First-principles data

Task: estimate the r2SCAN result for a gold dopant on a molybdenum site in hexagonal C1 Mo1 (P-6m2).
Answer: q_Bader(Au) 0.05 e, μ(Au) 0 Bohr magnetons, relaxation volume 3.3 Å3, closest Au-C contact 2.33 angstrom and closest Au-Mo contact 2.80 angstrom

Task: estimate the r2SCAN result for a gold interstitial in orthorhombic Si2 Ti1 (Cmcm).
Answer: q_Bader(Au) -2.72 e, μ(Au) 0 Bohr magnetons, relaxation volume 30.4 Å3, closest Au-Si contact 2.29 angstrom and closest Au-Ti contact 2.78 angstrom

Task: estimate the r2SCAN result for gold diffusion by exchange with a vacancy in trigonal N1 V2 (P-31m) (on the V sublattice, in a pair with one V vacancy).
Answer: Bader charge on Au at the saddle point -0.70 e, magnetic moment of Au at the transition state 0.01 Bohr magnetons, saddle-point relaxation volume 7.6 Å3, minimum Au-N distance at the transition state 2.15 angstrom and minimum Au-V distance at the transition state 2.59 angstrom

Task: estimate the r2SCAN result for cleavage along a (100) plane doped with Au at Mo sites in cubic Mo (Im-3m) (gold sheet concentration 2.52/nm², equivalent to 1 in every 4 primitive planar cells, neutral supercell, to be split at an interlayer distance of 1.58 Å, Au in the still intact crystal) (remark: r2SCAN probably overstates the clean faces' magnetism).
Answer: q_Bader(Au) -1.14 e, closest Au-Mo contact 2.793 angstrom and expansion perpendicular to the sheet 0.02 angstrom